r²SCAN+rVV10 with HSE06 band edges gives I41md TaP(103) on C2/m Y2Si2O7(110) (remark: this method failed a lab check: a barrier's change between two metals on one substrate) a Schottky barrier Φn of 2.25 eV and a Schottky barrier Φp of 4.37 eV.

r²SCAN with hybrid band edges gives the GaN–a-Ga0.8Ta0.2O1.7 interface (remark: a learned potential made the glass; this method failed a lab check: barrier for electrons) a conduction band offset (CBO, barrier for electrons) of 0.99 eV.

r²SCAN+rVV10 with HSE06 band edges gives the CaCO3(10−14)/Zn(0001) interface a Schottky barrier Φn of 3.44 eV.

r²SCAN+rVV10 with HSE06 band edges predicts that tetragonal CuAl2(101)/orthorhombic MgSiN2(100) (remark: this method failed a lab check: a barrier's change between two metals on one substrate) has a Schottky barrier Φn of 3.11 eV and a Schottky barrier Φp of 2.48 eV.

r²SCAN+rVV10 with HSE06 band edges gives trigonal TiTe2(0001)/cubic Sc2O3(110) (remark: this method failed a lab check: a barrier's change between two metals on one substrate) a Schottky barrier Φn of 3.80 eV and a Schottky barrier Φp of 1.88 eV.

r²SCAN with HSE06 band edges predicts that a film of Au3In on SiGe(100) (remark: this method failed its lab check) has a Schottky barrier Φn of 0.84 eV and a Schottky barrier Φp of 0.20 eV.

r²SCAN with HSE06 band edges predicts that Ti on H-terminated diamond(110) (remark: this method failed its lab check) has a Schottky barrier Φn of 4.88 eV and a Schottky barrier Φp of 0.42 eV.

r²SCAN+rVV10 with HSE06 band edges gives C2/c Cu6Sn5(001) on F-43m ZrCoBi(110) (remark: this method failed a lab check: a barrier's change between two metals on one substrate) a Schottky barrier Φn of 0.55 eV and a Schottky barrier Φp of 0.75 eV.